Simulation summary

* Ca3Rh3Zn (space group Cmcm, no. 63): DFT-r2SCAN ρλ along the worst axis 52.5 ×10⁻¹⁶ Ω m²